DFT results

α-Al2O3 (R-3c), C on Al's site next to Ca on Al's site, charge +1, spin 1/2, about C1 symmetry
functional: r²SCAN on HSE06 geometries
remark: a lower, rearranged state exists
net spin magnetization summed over all Al sites: 0.00 electrons
net spin magnetization summed over all C sites: 0.00 electrons
net spin magnetization summed over all Ca sites: 0.01 electrons
net spin magnetization summed over all O sites: 0.99 electrons

initially bare α-quartz SiO2(0001), closed by siloxane bridges, after replacing 4.9 O per nm² by S, reaction O(surface) + H2S(g) → S(surface) + H2O(g), in-plane supercell area: 1.44 nm2
functional: HSE06//r²SCAN+rVV10
remark: not checked against measurements
average reaction energy from zero to this coverage: 1.25 eV
average reaction energy from 3.5 per nm² to this coverage: 1.19 eV

reaction Ru(dmbd)(CO)3* → Ru(CO)3* + dmbd* on Ru(10-15) precovered with 1.2 dmbd per nm², 1.69 nm² cell, dmbd: 2,3-dimethylbutadiene
functional: rev-vdW-DF2
remark: this method missed its lab check on clean surfaces' barriers; the clean surface was searched harder than the layer
change in transition-state energy from the clean surface, with both energies relative to the gas: 0.41 eV

(110)-oriented In0.5Ga0.5As with a clean surface, etch step (*As)(*Cl)GaCl2 → the surface without it + GaCl3(g) (GaCl3 leaving; once the site has reacted with 3 Cl2), in-plane supercell area: 1.46 nm2
functional: r²SCAN+rVV10
remark: not checked against measurements; no saddle was found; the alloy is an ordered stand-in
reaction barrier: 1.21 eV

a single Co adatom on Cu(110) under 1.5% of biaxial tension
functional: transition-state theory on PBEsol with r²SCAN+rVV10's prefactor
remark: not checked against measurements; the adatom is metastable, as it's lower once it enters or rearranges the surface
k_hop,2 per path, second-easiest direction (T = 25 °C): 3.2e-16 s⁻¹
k_hop,2 per path, second-easiest direction (T = 100 °C): 1.4e-10 s⁻¹
k_hop,2 per path, second-easiest direction (T = 250 °C): 0.00036 s⁻¹
k_hop,2 per path, second-easiest direction (T = 400 °C): 1.3 s⁻¹

a-In–Ga–Zn–O with cation ratio In:Ga:Zn = 2:1:2, O atom (neighbours Zn at 1.93 Å (which has 4 O), In at 2.09 Å (5 O), In at 2.09 Å (5 O), In at 2.41 Å (6 O)), undefected host, quenched structure no. 2, broadening width 1 eV, energies corrected to reproduce the experimental peak in ZnO
functional: r²SCAN with half a core hole
remark: not checked against measurements; a learned potential made the glass
O K-edge absorption intensity at the top of peak 1 of 4 (as a cross section): 0.74 Mb
cross section at the 2nd of 4 maxima in the O K-edge NEXAFS: 0.81 Mb
σ_peak (O K-edge XAS, peak 3 of 4): 0.98 Mb
absolute height of the 4th of 4 oxygen K-edge XAS peaks: 0.55 Mb

hexagonal La2O3 (No. 164), vanadium substitutional on La, M_tot = 1 μ_B at q = +1, M_tot = 2 μ_B at q = 0
functional: HSE06 + one-dimensional multiphonon theory
remark: the host also self-traps holes; from an extrapolated curve; such values missed their lab check badly, and real capture can be far faster
direct NMP hole capture cross section, 300 K, charge state 0: 1.5e-20 cm²
direct NMP hole capture cross section, 150 K, charge state 0: 9.3e-22 cm²
direct NMP hole capture cross section, 450 K, charge state 0: 1.7e-19 cm²
nonradiative hole capture coefficient at 300 K, direct multiphonon emission, for a centre initially in charge state 0: 1.1e-13 cm³/s
activation energy of the hole capture cross section near 300 K for charge state 0: 0.15 eV

interfacial diffusion of Sn at the Cu(111)/β-Si3N4(0001) coincidence interface, domain-matched at 9:1 surface unit cells, 0° twist, Si3N4 carrying strains of -0.3% and -0.3%
functional: DFT (PBEsol)
remark: the same calculation in r2SCAN missed its lab check; an idealized interface
solute segregation energy from the preferred site in bulk copper (negative for binding): -0.45 eV

a-In–Ga–Zn–O with cation ratio In:Ga:Zn = 2:1:1, O atom (bonded to 3 In; 2.89 Å from the defect) at an O vacancy holding one H (charge -1; as H on metal; the missing O was bonded to 1 In, 1 Ga and 1 Zn; nearest metals Ga at 1.5 Å, In at 1.8 Å, Zn at 2.1 Å, In at 3.6 Å and In at 3.6 Å)
functional: LAK on r²SCAN geometries
remark: such values missed their lab check; a learned potential made the glass; it may ionize in a larger cell; metals trap two of the electrons, and in HSE06 such forms are almost never as stable as charge +1
C_Q(¹⁷O): 4.27 MHz

ZrSiO4 (I41/amd), La on Zr's site next to P on Si's site, in its lowest form at each charge
functional: DD-r²SCAN
remark: not checked against measurements
(+/0) charge transition level above the VBM: 0.82 eV
∂(ε(+1/0) − E_VBM)/∂P: -7 meV/GPa
pressure dependence of the (+1/0) level depth below EC, d(EC − ET)/dP: 33 meV/GPa

β-Si3N4(0001) covered with NH2 (6.0 nm⁻²) and NH (6.0 nm⁻²), band of the wag of CH2 bonded to two C (mixed with the bend of CH bonded to two C and Ru; the higher in wavenumber of 2 such; one mode per cell) at the reacting site after the step Ru(chd)(CO)3 → Ru(chd)(CO)2* + CO (chd = 1,3-cyclohexadiene), slab model with a cell area of 1.5 nm²
functional: r²SCAN+rVV10
remark: not checked against measurements; the product may have lower forms
IR band intensity per simulation cell (electric field along the surface normal): 0.0 km/mol

rutile GeO2, Tc substitutional on Ge (Tc_Ge), charge -1, spin 1, about D2h symmetry, nucleus: Tc with 6 O at 2.00 to 2.01 Å, part of the defect and with the most spin
functional: r²SCAN on HSE06 geometries
remark: transition-metal guests' couplings missed their lab check; the orbital term is left out, and may be large
isotropic ⁹⁹Tc hyperfine coupling a: -398 MHz
technetium-99 anisotropic hyperfine coupling b (A∥ = a + 2b): 64.8 MHz

2H-AlN, Ga–Li complex (Ga_Al–Li_Al), charge -2, atom: Li with 4 N at 2.01 to 2.06 Å, part of the defect
functional: HSE06 ΔSCF on r²SCAN geometries
remark: such values missed their lab check, which had only other elements
Li 1s BE shift referenced to the lithium-on-aluminum defect with charge -2: -0.02 eV

PtSi (Pnma), MnP-type structure, axes b < a < c, in shear on (101) along [010], other stresses relaxed
functional: DFT (PBEsol)
remark: not checked against measurements; in r2SCAN the structure is unstable, or nearly so, even before it's strained; earlier instabilities weren't tested
engineering shear strain γm corresponding to the stress maximum: 17.5 %

an O vacancy near the interface of monoclinic HfO2(001) on amorphous SiO2, 6.0 Å into the amorphous SiO2 from interface 1, total charge 0, reaction: Si-Si + HCl → Si-Cl + H-Si
functional: r²SCAN+rVV10 + transition-state theory with a kT/h prefactor
remark: one path at one site in one model; the reactants have a lower arrangement; not checked against measurements
log10 of the ZPE-corrected forward rate constant in s⁻¹ at 125 °C: -0.8
log10 of the ZPE-corrected forward rate constant in s⁻¹ at 400 °C: 5.0

monoclinic ZrO2 (P21/c), Cl on O's site next to Nb on Zr's site, charge -1, spin 1/2, on the O site with 3 Zr at a mean 2.09 Å, about C1 symmetry, nucleus: O with 3 Zr at 2.09 to 2.26 Å and 1 Nb at 2.18 Å, 2.18 Å from the atom with the most spin
functional: PBEsol on HSE06 geometries
¹⁷O Fermi contact term: 0.28 MHz
¹⁷O anisotropic HFCC A_aniso (A∥ = A_iso + 2A_aniso): -3.64 MHz
oxygen-17 quadrupole coupling constant (QCC): -1.79 MHz
atomic spin population (Voronoi partitioning): 0.036 electrons